Computed values

PBEsol on r²SCAN geometries gives Ti migration by the interstitial mechanism in IrO2 (P42/mnm) (remark: not checked against measurements; a structure wasn't relaxed in its final electronic state) a migration barrier (along [001]) of 0.11 eV, a migration barrier (in all three dimensions) of 1.51 eV and a solution energy at the highest saddle (against bulk Ti) of -1.40 eV.